Calculated properties

At the r2SCAN level, tetragonal La2PdPt3Ge4 [P-4m2] shows a DOS(EF) (with SOC) of 0.51 per eV per atom.
At the r2SCAN level, tetragonal Sc2IrPd [P4/mmm] shows a DOS(EF) (with SOC) of 0.41 per eV per atom.
According to r2SCAN, monoclinic Ta2NbSe4 [C2/m] has a DOS(EF) (with SOC) of 0.38 per eV per atom.
According to r2SCAN, Sr2Pd3CuSb4 [P-4m2] has a DOS(EF) (with SOC) of 0.38 per eV per atom.